Simulation summary

Task: estimate the LDA result for Cu incorporated on the Co sublattice (CuCo) (next to 2 Co, 2 Fe, 2 Mn and 6 Ni) in MnFeCo2Ni4 (space group Pmm2, orthorhombic) (with 25% copper).
Answer: N(E) within ~0.4 eV of EF 1.076 states/eV per atom, spin polarization near the Fermi level -5.89 %, net spin magnetization integrated over the cell 19.07 μ_B and maximum local spin moment 2.908 μ_B

Task: estimate the PBEsol result for Pt substituting for Ir in Mo3Ir (space group Pm-3n) (25% Pt).
Answer: N(E) within ~0.4 eV of EF 1.063 states/eV per atom

Q: What does GFN1-xTB (tight binding) give for a sheet of TiSe2 (under +3% of biaxial strain in its plane)?
A: The N(E) within ~0.4 eV of EF is 1.041 states/eV per atom.

Task: estimate the PBEsol result for ZnBi (space group Pbca).
Answer: N(E) within ~0.4 eV of EF 0.151 states/eV per atom

Task: estimate the PBE result for Cu incorporated on the Ni sublattice (CuNi) in CoNiSi4 (space group P4/mmm, tetragonal) (1 of 4 replaced).
Answer: N(E) within ~0.4 eV of EF 0.197 states/eV per atom

Task: estimate the LDA result for HfRuB (space group P-62m, hexagonal) (remark: doubtful: the average over energy may be far from the value at the Fermi level itself, and can even change the other way).
Answer: N(E) within ~0.4 eV of EF 0.244 states/eV per atom

Q: What does PBE give for Zr incorporated on the Nb sublattice (ZrNb) in SrNbRu2Si2 (space group P4mm, tetragonal) (1 of 4 replaced)?
A: The N(E) within ~0.4 eV of EF is 0.762 states/eV per atom.

Task: estimate the PBE result for N incorporated on the C sublattice (NC) (next to 3 Si) in NbSiC2 (space group P3m1, trigonal) (1 of 16 replaced).
Answer: N(E) within ~0.4 eV of EF 0.317 states/eV per atom

Q: What does PBE give for SnSi2Ge3 (space group P3m1, trigonal)?
A: The N(E) within ~0.4 eV of EF is 0.081 states/eV per atom.

Q: What does PBEsol give for a neutral In vacancy (VIn) in InGaSe2 (space group P4/mmm, tetragonal) (32 atoms/cell)?
A: The N(E) within ~0.4 eV of EF is 0.364 states/eV per atom.

Q: What does r2SCAN+rVV10 give for a neutral O interstitial in W3Mo5N8 (space group Pm) (32-atom cell)?
A: The N(E) within ~0.4 eV of EF is 0.366 states/eV per atom.

Task: estimate the PBE result for Rh5Ga2As (space group Pbam, orthorhombic).
Answer: N(E) within ~0.4 eV of EF 0.536 states/eV per atom